Calculations on trimethylaluminium adsorbed on a full inhibitor layer of acetic acid (bound by AcOH → C2H3O2* + ½ H2; 7.4 per nm²) on bare W(110) (1.48 nm² cell) with optB88-vdW//r²SCAN+rVV10 (remark: not checked against measurements) yield an adsorption energy for molecular (undissociated) adsorption, negative if favourable of -1.24 eV. With r²SCAN+rVV10, we obtain for trimethylindium adsorbed on a full inhibitor layer of aniline (bound by aniline → C6H6N* + ½ H2; 2.6 per nm²), less one molecule per cell, on bare molybdenum(110) (supercell area of 1.54 nm²) (remark: not checked against measurements) an adsorption energy for molecular (undissociated) adsorption, negative if favourable of -2.16 eV. Calculations on tricarbonyl(cycloheptatriene)molybdenum adsorbed on bare ruthenium(0001) (supercell area of 1.01 nm²) with r²SCAN+rVV10 (remark: the adsorbed molecule has a nearly broken bond) yield an adsorption energy for molecular (undissociated) adsorption, negative if favourable of -5.19 eV. Calculations on HfCl4 adsorbed on a full inhibitor layer of 1,3-diisopropylimidazol-2-ylidene (bound by IiPr + H* → C9H17N2*; 0.7 per nm²) on amorphous SiO2 with 4.1 OH per nm² (1.45 nm² cell) with r²SCAN+rVV10 (remark: not checked against measurements; includes a rearrangement of the surface; one patch of a glass that a learned potential made; the slab has a lower form) yield an adsorption energy for molecular (undissociated) adsorption, negative if favourable of -2.53 eV. Calculations on H2O adsorbed on a full inhibitor layer of butylphosphonic acid (bound by BuPO3H2 + OH* → PC4H10O3* + H2O; 3.3 per nm²) on amorphous HfO2 with 6.7 OH per nm² (1.19 nm² cell) with rev-vdW-DF2//r²SCAN+rVV10 (remark: r2SCAN+rVV10 missed its lab check on layers' densities and losses; includes a rearrangement of the surface; one patch of a glass that a learned potential made) yield an adsorption energy for molecular (undissociated) adsorption, negative if favourable of -0.72 eV. With rev-vdW-DF2//r²SCAN+rVV10, we obtain for MoCl5 adsorbed on a full inhibitor layer of aniline (bound by aniline + OH* → C6H6N* + H2O; 3.9 per nm²) on a-Ta2O5 with an OH site density of 4.7 sites/nm² (supercell area of 1.27 nm²) (remark: not checked against measurements; its electronic state is in doubt; one patch of a glass that a learned potential made; the adsorbed precursor is ionized, so this holds only at about one per cell; the slab has a lower form) an adsorption energy for molecular (undissociated) adsorption, negative if favourable of -0.69 eV. With optB88-vdW//r²SCAN+rVV10, we obtain for HfI4 adsorbed on TiN(111), with a full layer of O in the places of the next N, and H on one O in three (0.93 nm² cell) (remark: not checked against measurements) an adsorption energy for molecular (undissociated) adsorption, negative if favourable of -1.47 eV. Calculations on (1-ethyl-1,4-cyclohexadiene)(ethylbenzene)ruthenium adsorbed on β-Si3N4(0001) with 6.0 OH and 6.0 NH per nm² (1.50 nm² cell) with optB88-vdW//r²SCAN+rVV10 (remark: not checked against measurements; the slab has a lower form) yield an adsorption energy for molecular (undissociated) adsorption, negative if favourable of -1.06 eV.